Calculated properties

When In3AlO6 in R3, No. 146 (ε_biax = +1.2% in the (10-10) plane) is calculated with MACE-MPA-0 (machine-learned potential), the E_strained − E_unstrained is 2.806 meV/atom and the average in-plane stress (tensile positive) is 3.113 GPa.
When CdZnO2 in P3m1, No. 156 (ε_biax = -2% in the (0001) plane) is calculated with PET-OMat-S (machine-learned potential), the E_strained − E_unstrained is 5.414 meV/atom and the average in-plane stress (tensile positive) is -2.975 GPa.
We ran rev-vdW-DF2 on 2H-MoTe2 (ε_biax = +2% in the (0001) plane, all other strains zero) and found that its E_strained − E_unstrained is 9.185 meV/atom and its average in-plane stress (tensile positive) is 2.890 GPa.
We ran Stillinger-Weber (force field) on CdZn3S4 in P3m1, No. 156 (ε_biax = +1% in the (0001) plane) and found that its E_strained − E_unstrained is 1.837 meV/atom and its average in-plane stress (tensile positive) is 1.429 GPa.
When ThFe4Al8 in I4/mmm, No. 139 (+1.5% axial strain along [110] at fixed cross-section) is calculated with MACE-MPA-0 (machine-learned potential), the E_strained − E_unstrained is 2.026 meV/atom and the σ (uniaxial, tension positive) is 2.845 GPa.
When AuIn2Sn2 in C2/c, No. 15 (+3.6% [001] uniaxial strain) is calculated with DFT-r2SCAN (remark: doubtful), the E_strained − E_unstrained is 3.869 meV/atom.
When YAgGe in P-62m, No. 189 (-2% [11-20] uniaxial strain) is calculated with PET-OMat-S (machine-learned potential), the E_strained − E_unstrained is 2.750 meV/atom and the σ (uniaxial, tension positive) is -2.133 GPa.
When LaScAl2O6 in P-3m1, No. 164 (ε_biax = +0.5% in the (10-10) plane) is calculated with PET-OMat-S (machine-learned potential), the E_strained − E_unstrained is 0.427 meV/atom and the average in-plane stress (tensile positive) is 1.107 GPa.
We ran DFT-PBEsol on Sc2AlN3 in P-3m1, No. 164 (-1% [11-20] uniaxial strain) and found that its E_strained − E_unstrained is 1.325 meV/atom and its σ (uniaxial, tension positive) is -3.974 GPa.
We ran MACE-MPA-0 (machine-learned potential) on SrPbSn2O6 in I-42m, No. 121 (-2% [001] uniaxial strain) and found that its E_strained − E_unstrained is 3.528 meV/atom and its σ (uniaxial, tension positive) is -4.174 GPa.
When ZrTiO4 in Pmn21 (+1.6% biaxial strain in the (010) plane) is calculated with PET-OMat-S+D3(BJ) (machine-learned potential), the E_strained − E_unstrained is 5.197 meV/atom and the average in-plane stress (tensile positive) is 2.662 GPa.
When Cd4SeTe3 in P3m1, No. 156 (ε_biax = +1% in the (0001) plane) is calculated with bond-order (force field), the E_strained − E_unstrained is 1.451 meV/atom and the average in-plane stress (tensile positive) is 0.734 GPa.
We ran GFN1-xTB (tight binding) on TiO2 in P3121, No. 152 (ε_biax = +1.2% in the (0001) plane) and found that its E_strained − E_unstrained is 0.901 meV/atom and its average in-plane stress (tensile positive) is 0.711 GPa.
We ran PET-OMat-S (machine-learned potential) on KLaTi2O6 in P4/mmm (+3% uniaxial strain along [100]) and found that its E_strained − E_unstrained is 7.469 meV/atom and its σ (uniaxial, tension positive) is 6.313 GPa.
When InB2N3 in Cm, No. 8 (+3% shear deformation between [100] and [010]) is calculated with DFT-PBE, the E_strained − E_unstrained is 4.302 meV/atom and the shear stress is 4.156 GPa.
We ran PBE+D3(BJ) on Ga2TeSe in P-3m1, No. 164 (ε_biax = +3.6% in the (0001) plane) and found that its E_strained − E_unstrained is 17.80 meV/atom and its average in-plane stress (tensile positive) is 2.846 GPa.